Simulation summary

1. BiSb3Te6 (R3m), under biaxial strain of +1% in the (0001) plane: PBE+D3(BJ) (0001) out-of-plane strain -1.076 %